DFT results

Pt$_{6}$GeSi$_{2}$ [P$\bar{6}$2m], biaxially strained by -1% in the (0001) plane by DFT (PBE) → strain normal to the (0001) plane 1.715 %